First-principles data

## monoclinic HfO$_2$ [P2$_1$/c], substitutional nitrogen impurity at the oxygen site neighboring copper at an interstitial site (N$_{O}$–Cu$_{i}$), charge +1, spin 1/2, on the O site with 3 Hf at a mean 2.08 Å, about C1 symmetry, nucleus: Cu with 1 N at 1.90 Å, 3 O at 1.94 to 1.95 Å and 2 Hf at 2.52 to 2.54 Å, part of the defect and with the most spin
PBEsol on HSE06 geometries results
net spin on the atom (in its Voronoi cell): 0.457 electrons

## OH-terminated α-cristobalite SiO$_2$(101) bearing 4.9 single Si–OH groups per square nanometer, O atom (in CH5O3Si; bonded to 2 O) of the adsorbed product of the step O-SiH2Me* + O3 → O-SiHMe(OOOH)* (earlier: SiH3Me binds at O-H and loses H as H2), coverage 0.61 per nm²
r2SCAN ΔSCF on r2SCAN+rVV10 geometries results
remark: its lab check passed, but had no case like this; the product may have lower forms
initial-state part of the O 1s shift (relative to the substrate's own line): 3.02 eV